Relaxed structures from a DFT study of interstitial Ag at the S core of the 30° Shockley partial in ZnS (F-43m)

They can include metastable forms and reference structures, such as a clean host or a free molecule. Learned potentials proposed many of the starting structures, and made any amorphous part.

Carriers that the clean core traps (288 S and 288 Zn atoms, charge +1, net moment 1 μB), relaxed in r2SCAN:
576
Lattice="20.4859 -18.6917 0.9476 19.2474 18.6917 -1.1336 0 0 15.2456" pbc="T T T"
Zn 12.669 9.678 -0.466
Zn 25.899 9.761 -0.527
S 12.693 12.035 -0.464
S 25.895 12.073 -0.488
S 21.55 5.832 -0.365
Zn 17.108 6.58 -0.367
Zn 23.729 6.636 -0.424
S 17.1 8.921 -0.402
S 23.711 8.956 -0.443
Zn 19.301 9.708 -0.396
S 19.317 12.043 -0.378
Zn 14.913 12.796 -0.391
Zn 21.519 12.842 -0.406
Zn 21.608 3.506 -0.279
S 21.561 15.174 -0.342
Zn 17.184 15.933 -0.303
S 24.026 -0.4 -0.072
Zn 19.603 0.386 -0.081
Zn 26.154 0.443 -0.105
S 10.963 -0.542 -0.01
S 17.433 -0.4 -0.049
Zn 13.016 0.359 -0.035
S 22.009 -3.501 0.099
Zn 17.561 -2.727 0.11
Zn 24.201 -2.738 0.116
S 15.384 -3.512 0.201
S 28.753 -3.443 0.217
Zn 15.442 -5.833 0.267
Zn 28.739 -5.829 0.303
S 13.259 -6.636 0.401
Zn 11.029 -2.751 0.409
Zn 30.993 -2.779 0.538
Zn 8.851 -5.85 0.552
S 8.839 -3.545 0.624
S 35.446 -3.548 0.625
Zn 4.52 -2.71 0.738
S 31.182 -0.401 0.807
S 37.779 -0.417 0.758
Zn 9.075 0.378 0.813
Zn 35.611 0.378 0.802
S 4.612 -0.374 0.851
Zn 2.439 0.409 0.912
S 35.749 2.707 0.984
Zn 4.827 3.523 1.074
Zn 31.47 3.603 1.113
S 9.308 2.707 1.161
S 31.447 5.898 1.184
Zn 7.111 6.615 1.218
Zn 29.257 0.629 1.315
S 29.255 2.874 1.347
Zn 11.564 3.396 1.422
S 11.556 5.771 1.396
Zn 27.019 6.69 1.355
S 13.776 8.904 1.447
S 27.012 8.994 1.369
Zn 24.812 12.868 1.429
S 18.237 5.819 1.546
S 24.851 5.859 1.478
Zn 13.766 6.548 1.486
Zn 20.428 6.606 1.538
S 20.411 8.938 1.508
Zn 15.985 9.681 1.501
Zn 22.605 9.737 1.468
S 16.011 12.027 1.514
S 22.613 12.064 1.493
Zn 18.22 12.814 1.531
S 16.109 2.704 1.6
S 22.733 2.719 1.635
Zn 18.297 3.484 1.631
Zn 24.883 3.544 1.555
S 18.269 15.153 1.595
Zn 20.481 15.958 1.574
S 20.73 -0.4 1.835
S 27.327 -0.383 1.828
Zn 16.301 0.376 1.845
Zn 22.893 0.396 1.815
S 14.137 -0.409 1.907
S 23.087 -15.946 2.016
S 18.687 -3.507 2.02
S 25.36 -3.485 2.039
Zn 20.871 -2.731 1.992
Zn 18.71 -15.177 2.058
S 18.765 -12.847 2.13
S 25.373 -12.825 2.103
Zn 20.971 -12.054 2.098
S 20.989 -9.719 2.122
Zn 23.193 -8.942 2.122
S 23.188 -6.599 2.092
Zn 18.747 -5.836 2.1
Zn 25.391 -5.839 2.124
Zn 27.568 -2.751 2.086
Zn 14.259 -2.728 2.104
Zn 14.411 -12.038 2.217
S 27.62 -9.721 2.177
Zn 16.587 -8.939 2.176
S 16.557 -6.617 2.167
S 29.851 -6.608 2.226
S 14.391 -9.728 2.265
Zn 29.837 -8.978 2.272
Zn 12.147 -5.843 2.312
S 12.098 -3.536 2.322
Zn 9.97 -8.932 2.396
S 9.951 -6.626 2.446
Zn 32.077 -5.886 2.384
S 32.115 -3.522 2.446
Zn 34.357 -2.776 2.533
S 5.592 -3.5 2.632
Zn 7.805 -2.712 2.553
S 7.902 -0.382 2.678
S 34.487 -0.427 2.696
Zn 32.357 0.425 2.735
Zn 38.892 0.389 2.67
S 1.335 -0.394 2.809
Zn 5.739 0.414 2.755
Zn 34.699 3.52 2.898
S 32.484 2.734 3.001
S 5.93 2.75 2.978
Zn 8.175 3.494 3.046
S 8.212 5.844 3.133
Zn 30.349 6.68 3.105
S 28.141 5.927 3.249
S 10.455 8.926 3.244
Zn 28.117 3.641 3.265
Zn 10.444 6.559 3.286
Zn 12.67 9.679 3.346
Zn 25.899 9.762 3.285
S 12.694 12.036 3.347
S 25.894 12.074 3.325
S 12.739 2.668 3.375
S 14.902 5.796 3.405
S 21.55 5.832 3.446
Zn 17.103 6.576 3.444
Zn 23.729 6.637 3.387
S 17.098 8.917 3.409
S 23.711 8.957 3.368
Zn 19.299 9.706 3.415
S 19.317 12.042 3.433
Zn 14.913 12.796 3.42
Zn 21.519 12.842 3.406
S 26.007 2.747 3.466
Zn 14.943 3.449 3.481
Zn 21.608 3.506 3.532
S 21.562 15.175 3.47
Zn 17.184 15.933 3.507
S 19.435 2.712 3.55
S 24.026 -0.401 3.735
Zn 19.607 0.385 3.725
Zn 26.154 0.442 3.705
S 17.441 -0.403 3.754
Zn 12.965 0.348 3.771
Zn 21.998 -15.169 3.927
S 22.009 -3.502 3.906
Zn 17.559 -2.73 3.918
Zn 24.201 -2.739 3.926
S 19.785 -15.968 3.956
S 22.063 -12.831 3.999
Zn 17.684 -12.056 4.042
Zn 24.277 -12.052 4.009
S 24.303 -9.707 4.03
Zn 19.884 -8.945 4.029
S 19.866 -6.612 4.005
S 26.526 -6.586 4.041
Zn 22.061 -5.839 3.991
S 15.384 -3.519 4.007
S 28.753 -3.443 4.029
S 15.48 -12.852 4.109
S 17.685 -9.73 4.074
Zn 26.516 -8.945 4.076
Zn 15.443 -5.838 4.075
Zn 28.739 -5.829 4.115
Zn 13.286 -8.948 4.177
S 13.258 -6.639 4.199
S 11.079 -9.709 4.287
Zn 11.026 -2.751 4.268
Zn 30.993 -2.779 4.349
Zn 8.851 -5.851 4.369
S 8.838 -3.544 4.445
S 35.447 -3.548 4.436
Zn 4.521 -2.709 4.552
S 11.054 -0.522 4.579
S 31.182 -0.401 4.618
S 37.78 -0.417 4.565
Zn 9.01 0.403 4.614
Zn 35.611 0.379 4.612
S 4.622 -0.373 4.656
Zn 2.446 0.408 4.719
S 35.749 2.707 4.794
Zn 4.827 3.522 4.886
Zn 31.47 3.6 4.924
S 9.282 2.725 4.967
S 31.446 5.894 4.994
Zn 7.109 6.617 5.035
Zn 29.256 0.627 5.126
S 29.254 2.872 5.157
Zn 11.547 3.379 5.233
S 11.552 5.76 5.209
Zn 27.018 6.687 5.166
S 27.01 8.991 5.18
Zn 24.809 12.867 5.242
S 24.85 5.858 5.289
Zn 13.761 6.542 5.298
Zn 20.426 6.606 5.349
S 13.774 8.899 5.259
S 20.41 8.937 5.32
Zn 15.983 9.678 5.312
Zn 22.603 9.736 5.279
S 16.009 12.024 5.326
S 22.611 12.063 5.305
Zn 18.218 12.812 5.342
S 16.11 2.698 5.41
S 22.734 2.718 5.446
Zn 18.296 3.484 5.442
Zn 24.884 3.544 5.366
S 18.235 5.818 5.357
S 18.267 15.152 5.406
Zn 20.478 15.958 5.384
S 20.737 -0.401 5.641
S 27.326 -0.384 5.639
Zn 22.899 0.396 5.624
S 14.195 -0.425 5.722
Zn 16.337 0.369 5.662
S 23.087 -15.947 5.828
S 18.691 -3.51 5.825
S 25.359 -3.486 5.85
Zn 20.874 -2.732 5.8
Zn 18.71 -15.177 5.868
S 18.764 -12.847 5.94
S 25.373 -12.826 5.915
Zn 20.971 -12.054 5.908
S 20.988 -9.719 5.933
Zn 23.192 -8.942 5.932
S 23.187 -6.599 5.903
Zn 18.749 -5.839 5.909
Zn 25.39 -5.84 5.936
Zn 27.567 -2.752 5.897
Zn 14.276 -2.737 5.924
Zn 14.412 -12.046 6.025
S 27.619 -9.72 5.991
Zn 16.588 -8.945 5.985
S 16.56 -6.624 5.973
S 29.851 -6.607 6.038
S 14.393 -9.737 6.066
Zn 29.837 -8.977 6.085
Zn 12.163 -5.889 6.132
Zn 9.968 -8.941 6.208
Zn 32.077 -5.885 6.196
S 12.131 -3.595 6.153
S 9.953 -6.636 6.259
S 32.115 -3.522 6.257
Zn 34.356 -2.776 6.344
S 5.588 -3.502 6.447
Zn 7.798 -2.707 6.37
S 7.866 -0.378 6.509
S 34.487 -0.427 6.506
Zn 32.357 0.424 6.546
Zn 38.888 0.39 6.478
S 1.332 -0.394 6.613
Zn 5.71 0.415 6.585
Zn 34.699 3.519 6.709
S 32.483 2.733 6.813
S 5.921 2.751 6.797
Zn 8.167 3.492 6.866
S 8.21 5.841 6.95
Zn 30.348 6.672 6.916
Zn 28.117 3.637 7.076
S 28.14 5.923 7.06
Zn 10.443 6.554 7.097
S 10.454 8.921 7.056
Zn 25.897 9.758 7.096
S 25.892 12.071 7.137
S 12.733 2.642 7.185
S 14.898 5.786 7.215
Zn 23.729 6.636 7.198
S 17.095 8.913 7.221
S 23.71 8.956 7.18
Zn 12.668 9.677 7.156
Zn 19.296 9.703 7.226
S 12.693 12.034 7.158
S 19.313 12.04 7.245
Zn 14.912 12.795 7.231
Zn 21.515 12.839 7.218
S 26.006 2.746 7.277
Zn 14.938 3.437 7.288
Zn 21.612 3.508 7.342
S 21.55 5.833 7.257
Zn 17.099 6.571 7.255
S 21.554 15.172 7.282
Zn 17.182 15.933 7.318
S 19.439 2.713 7.359
S 24.026 -0.401 7.548
Zn 19.632 0.388 7.538
Zn 26.154 0.441 7.517
S 17.474 -0.409 7.567
Zn 13.004 0.324 7.573
Zn 21.997 -15.168 7.738
S 22.009 -3.501 7.718
Zn 17.576 -2.735 7.73
Zn 24.201 -2.739 7.737
S 19.783 -15.967 7.767
S 22.062 -12.831 7.81
Zn 24.275 -12.052 7.821
S 24.302 -9.707 7.841
Zn 19.883 -8.944 7.84
S 19.864 -6.612 7.817
Zn 22.06 -5.839 7.802
S 15.408 -3.534 7.818
S 28.752 -3.443 7.84
S 15.479 -12.854 7.921
Zn 17.683 -12.057 7.853
S 17.684 -9.731 7.886
Zn 26.515 -8.945 7.89
S 26.525 -6.586 7.853
Zn 15.453 -5.852 7.887
Zn 28.738 -5.829 7.927
Zn 13.293 -8.981 7.988
S 13.279 -6.678 8.01
S 11.079 -9.718 8.098
Zn 11.046 -2.835 8.078
Zn 8.85 -5.86 8.18
S 35.445 -3.549 8.247
Zn 30.993 -2.779 8.161
S 8.836 -3.552 8.257
S 11.027 -0.565 8.344
Zn 4.511 -2.712 8.365
S 31.182 -0.402 8.43
S 37.778 -0.417 8.375
Zn 8.954 0.389 8.45
Zn 35.61 0.379 8.423
S 4.591 -0.376 8.473
Zn 2.422 0.411 8.531
S 35.747 2.708 8.606
Zn 4.821 3.525 8.703
Zn 31.47 3.598 8.736
S 9.289 2.705 8.779
S 31.446 5.892 8.807
Zn 29.256 0.626 8.938
Zn 7.109 6.612 8.853
S 29.254 2.87 8.97
Zn 11.559 3.372 9.048
S 11.553 5.752 9.019
Zn 27.018 6.685 8.978
S 27.009 8.988 8.991
S 24.85 5.857 9.101
Zn 13.761 6.54 9.108
S 13.773 8.897 9.069
S 20.409 8.936 9.131
Zn 15.981 9.676 9.123
Zn 22.602 9.734 9.091
S 16.007 12.023 9.137
S 22.608 12.06 9.116
Zn 24.806 12.862 9.053
S 16.115 2.698 9.217
Zn 18.301 3.485 9.25
Zn 24.885 3.543 9.178
S 18.236 5.818 9.168
Zn 20.427 6.606 9.16
Zn 18.216 12.811 9.154
S 18.263 15.151 9.218
Zn 20.473 15.957 9.197
S 22.735 2.719 9.257
Zn 22.903 0.396 9.44
S 14.221 -0.434 9.508
S 20.743 -0.4 9.461
S 27.325 -0.384 9.452
Zn 16.359 0.372 9.456
S 23.081 -15.946 9.641
S 18.697 -3.511 9.644
Zn 20.878 -2.731 9.615
Zn 18.708 -15.176 9.679
S 25.37 -12.824 9.728
Zn 20.969 -12.053 9.719
S 20.986 -9.717 9.745
Zn 23.191 -8.942 9.744
S 23.186 -6.598 9.715
Zn 18.751 -5.839 9.724
Zn 25.389 -5.839 9.748
S 25.358 -3.485 9.662
Zn 14.296 -2.751 9.724
Zn 27.566 -2.752 9.709
S 18.763 -12.846 9.752
Zn 14.413 -12.052 9.84
S 27.619 -9.723 9.804
Zn 16.589 -8.947 9.8
S 16.563 -6.626 9.791
S 29.85 -6.609 9.849
S 14.396 -9.744 9.887
Zn 29.836 -8.979 9.896
Zn 12.176 -5.934 9.93
S 12.166 -3.646 9.939
Zn 9.967 -8.948 10.018
Zn 32.076 -5.887 10.007
S 9.955 -6.643 10.068
S 32.114 -3.523 10.069
Zn 34.356 -2.776 10.155
Zn 7.786 -2.708 10.181
S 5.58 -3.508 10.257
S 7.82 -0.384 10.327
S 34.488 -0.427 10.318
Zn 38.88 0.39 10.291
S 1.321 -0.394 10.429
Zn 5.678 0.419 10.395
Zn 32.358 0.424 10.359
Zn 34.699 3.519 10.523
S 32.483 2.733 10.626
S 5.92 2.751 10.609
Zn 8.177 3.469 10.686
Zn 30.348 6.672 10.728
S 8.213 5.825 10.763
Zn 28.117 3.638 10.888
S 28.14 5.924 10.872
Zn 10.443 6.55 10.907
S 10.454 8.918 10.866
Zn 25.899 9.76 10.907
S 25.895 12.072 10.946
S 12.759 2.66 11
S 14.905 5.799 11.026
Zn 23.73 6.636 11.009
S 17.097 8.918 11.032
S 23.711 8.956 10.991
Zn 12.668 9.676 10.967
Zn 19.298 9.705 11.038
S 12.692 12.033 10.969
Zn 14.911 12.794 11.042
Zn 21.515 12.839 11.029
S 26.006 2.746 11.089
Zn 14.957 3.455 11.099
S 21.551 5.833 11.068
Zn 17.106 6.577 11.066
S 19.313 12.041 11.056
S 21.552 15.171 11.093
Zn 17.182 15.932 11.131
S 19.439 2.714 11.171
Zn 21.612 3.507 11.154
Zn 26.155 0.441 11.331
S 17.463 -0.404 11.383
S 24.027 -0.4 11.364
Zn 13.083 0.349 11.38
Zn 19.625 0.389 11.353
S 22.009 -3.501 11.534
Zn 17.577 -2.731 11.544
S 11.004 -0.574 11.46
S 19.78 -15.967 11.579
Zn 21.992 -15.166 11.551
S 22.06 -12.829 11.621
Zn 24.273 -12.05 11.633
S 19.865 -6.611 11.633
Zn 22.06 -5.839 11.616
S 15.407 -3.527 11.635
Zn 24.201 -2.738 11.55
S 15.479 -12.853 11.738
Zn 17.683 -12.056 11.667
S 17.684 -9.73 11.702
S 24.301 -9.706 11.652
Zn 19.883 -8.944 11.654
Zn 26.514 -8.945 11.701
S 26.524 -6.586 11.664
Zn 15.452 -5.847 11.701
Zn 28.738 -5.829 11.737
S 28.752 -3.443 11.652
Zn 13.294 -8.978 11.806
S 13.279 -6.675 11.832
Zn 11.054 -2.825 11.837
S 11.08 -9.717 11.911
Zn 8.852 -5.854 11.988
Zn 30.993 -2.779 11.972
S 8.843 -3.546 12.061
S 35.445 -3.55 12.059
Zn 4.509 -2.713 12.175
S 31.182 -0.402 12.242
S 37.778 -0.417 12.191
Zn 35.61 0.378 12.236
S 4.577 -0.378 12.286
Zn 2.413 0.412 12.345
Zn 9.048 0.354 12.259
S 35.748 2.707 12.419
Zn 4.821 3.527 12.513
Zn 31.47 3.601 12.548
S 9.318 2.684 12.593
S 31.446 5.895 12.62
Zn 7.11 6.611 12.661
Zn 29.257 0.628 12.751
S 29.255 2.872 12.782
S 11.557 5.759 12.829
Zn 27.019 6.688 12.789
S 27.011 8.991 12.802
Zn 11.575 3.38 12.863
S 24.851 5.858 12.912
Zn 13.765 6.546 12.919
S 13.775 8.902 12.881
S 20.411 8.937 12.942
Zn 15.983 9.679 12.935
Zn 22.604 9.736 12.902
S 16.009 12.026 12.949
S 22.611 12.062 12.927
Zn 24.809 12.865 12.862
S 16.116 2.705 13.031
Zn 24.883 3.544 12.99
S 18.238 5.82 12.979
Zn 20.429 6.607 12.972
Zn 18.218 12.813 12.966
S 18.266 15.152 13.03
Zn 20.477 15.958 13.01
S 22.733 2.719 13.07
Zn 18.302 3.486 13.063
S 14.176 -0.414 13.324
S 20.734 -0.399 13.276
S 27.327 -0.383 13.264
Zn 16.33 0.377 13.265
Zn 22.897 0.396 13.253
Zn 20.875 -2.73 13.429
S 23.08 -15.945 13.452
Zn 18.708 -15.176 13.492
S 25.37 -12.823 13.538
Zn 20.97 -12.054 13.532
S 23.187 -6.599 13.527
Zn 18.749 -5.836 13.538
S 18.691 -3.507 13.46
S 25.359 -3.485 13.474
Zn 27.567 -2.751 13.521
Zn 14.276 -2.736 13.528
S 18.764 -12.846 13.565
S 20.987 -9.718 13.557
S 27.619 -9.725 13.613
Zn 16.588 -8.941 13.614
Zn 23.192 -8.941 13.556
S 16.559 -6.62 13.608
Zn 25.39 -5.839 13.559
Zn 14.412 -12.044 13.656
S 14.393 -9.735 13.708
Zn 29.837 -8.979 13.706
S 29.851 -6.609 13.66
Zn 12.164 -5.886 13.734
S 12.135 -3.591 13.732
Zn 9.969 -8.939 13.828
Zn 32.077 -5.887 13.818
S 9.955 -6.634 13.878
S 32.115 -3.523 13.88
Zn 34.356 -2.776 13.967
Zn 7.794 -2.701 13.987
S 5.586 -3.505 14.064
S 7.844 -0.38 14.11
S 34.488 -0.428 14.131
Zn 38.885 0.389 14.106
S 1.327 -0.394 14.249
Zn 5.7 0.417 14.184
Zn 32.358 0.425 14.17
Zn 34.699 3.52 14.335
S 32.484 2.734 14.437
S 5.927 2.751 14.413
Zn 8.185 3.467 14.485
Zn 30.349 6.681 14.54
S 8.215 5.825 14.568
Zn 28.117 3.641 14.7
S 28.141 5.928 14.684
Zn 10.444 6.555 14.716
S 10.454 8.922 14.677
S 12.761 2.677 14.816
S 14.907 5.805 14.838
S 26.007 2.747 14.901
Zn 14.957 3.461 14.913
S 19.434 2.713 14.984
S 19.782 -15.968 15.39
Zn 21.994 -15.167 15.363
S 22.062 -12.83 15.433
Zn 24.274 -12.051 15.445
S 19.866 -6.611 15.443
Zn 22.061 -5.839 15.427
S 15.48 -12.852 15.549
Zn 17.684 -12.055 15.479
S 17.685 -9.729 15.512
S 24.303 -9.706 15.464
Zn 19.884 -8.944 15.465
Zn 26.515 -8.944 15.51
S 26.526 -6.586 15.474
Zn 13.286 -8.946 15.619
S 11.079 -9.708 15.723
